DFT results

ordered Mg₁.₂₅Cd₀.₇₅C in P-43m / hybrid DFT (HSE06) (remark: doubtful: the cell and its end members may not have kept one structure) / energy relative to the composition-weighted average of Mg₂C and Cd₂C in their Fm-3m forms: -29.90 meV atom⁻¹